DFT results

Formula; Theory; Remark; Interfacial work of separation [J/m^2]
Fe3Si(110)/AlSb(110) interface; r²SCAN+rVV10; this method failed a lab check: work of separation; 1.85